Simulation summary

C3H5N9 (P-1), biaxially strained by -2% in the (001) plane | HSE06+D3 | computed smallest direct gap 4.798 eV | energy relative to the unstrained cell 1.536 meV/atom | mean in-plane stress, positive in tension -1.024 GPa
ordered NaIn0.5Al0.5S2 (I-4) | r²SCAN (remark: without LO-TO splitting) | highest zone-center phonon frequency 443 cm⁻¹
IrCu5 (P4/mmm) | r²SCAN (remark: doubtful) | lattice constant c 10.56 Å
LaLu2NbO7 (Cmcm) | r²SCAN | computed band gap 3.26 eV